r2SCAN-D4//ωB97X-D3(BJ) run on the gas-phase dissociative electron attachment e⁻ + CrOCl → CrO⁻ + Cl (remark: not checked against measurements; a ground state's spin is unsure) finished: thermodynamic threshold (T = 0 K) = 3.15 eV